Formula, Space group, Theory, Volume per atom [Å3/atom]
Ti4IrAu, P4/mmm, vdW-DF2, 17.3